compound & space group & system & functional & remark & surface energy σ [J/m^2] \\
\hline
cubic MgRh$_{2}$Si(110) & Fm$\bar{3}$m & 8.4 Å film & HSE06 hybrid DFT & doubtful: it includes the strain energy of another functional's geometry & 1.6 \\